crystal & symmetry & system & functional & remark & result \\
\hline
rhombohedral MgZnO2 & R-3m, #166 & -4.5% biaxial strain in the (0001) plane & PBEsol+U & - & V/N 8.9 A^3/atom \\
rhombohedral RuCo2NiSi4 & R-3m, #166 & -3.6% uniaxial strain along [11-20], other dimensions held & DFT-PBE & - & computed Eg 0.00 eV \\
tetragonal Ti2Ru3Al3 & P-4m2, #115 & -1.6% biaxial strain in the (100) plane & PET-OMat-S (machine-learned potential) & - & V/N 14.5 A^3/atom \\
rhombohedral Hf3N2 & R3m, #160 & +1.5% biaxial strain in the (0001) plane, other dimensions held & DFT-PBE & - & density of electronic states g(E) within roughly 0.2 eV on either side of the Fermi level 0.624 states/eV per atom; average in-plane stress (σxx + σyy)/2 (tensile > 0) 6.438 GPa \\
tetragonal Li2MnF6 & P4_2/mnm, #136 & -2.4% biaxial strain in the (001) plane & DFT-PBEsol & - & cell length a 4.460 Å; lattice parameter c 8.902 Å; theoretical density 3.428 g/cm³; nearest-neighbor distance averaged over all atoms 1.840 Å; minimum first-shell distance around F 1.805 Å; distance from F to its farthest first-shell neighbor 2.039 Å \\
hexagonal CuIn2SnO6 & P-6m2, #187 & at 5 GPa & DFT (r2SCAN) & - & V/N 12.2 A^3/atom \\
monoclinic Ge3SiO8 & P2, #3 & +3% uniaxial strain along [100] & DFT (LDA) & - & computed Eg (direct) 1.780 eV \\
trigonal Hg8SSe4Te3 & P3m1, #156 & - & Stillinger-Weber (force field) & - & V/N 29.7 A^3/atom \\
tetragonal Ba2HfTe4 & I4/mmm, #139 & +1.6% biaxial strain in the (001) plane & PET-OMat-S (machine-learned potential) & - & V/N 39.8 A^3/atom \\
GeSiO4 & P-421m & -1% biaxial strain in the (001) plane & DFT-PBE & - & computed Eg (direct) 2.957 eV \\
Cs3RbLi2In2I12 & R3m & - & rev-vdW-DF2 & - & hole effective mass (harmonic mean over directions) 0.939 m_0 \\
orthorhombic Ge2STe & Pmmn, #59 & - & PET-MAD-S 1.6 (machine-learned potential) & - & V/N 24.7 A^3/atom \\
monoclinic Zr2Ti2Pt3Si5 & C2, #5 & - & RPBE & doubtful: it includes the strain energy of another functional's geometry & formation energy per atom -0.52 eV atom⁻¹ \\
zircon-type ScPO4 & I41/amd & -0.75% uniaxial strain along [110] & DFT-PBEsol & - & energy difference ΔE with respect to the unstrained lattice 0.218 meV per atom; uniaxial stress (+ tensile, − compressive) -0.846 GPa \\
hexagonal ZrFeP & P-62m, #189 & - & SevenNet-l3i5 (machine-learned potential) & - & Voigt–Reuss–Hill shear modulus 66.11 GPa; E_VRH 180.4 GPa; elastic stiffness coefficient c11 273.8 GPa; elastic stiffness coefficient c12 170.5 GPa; elastic stiffness coefficient c13 203.4 GPa; elastic stiffness coefficient c33 310.6 GPa \\
monoclinic AgIn4AuSn4 & C2, #5 & +0.8% biaxial strain in the (010) plane & DFT-PBEsol & - & computed Eg 0.00 eV \\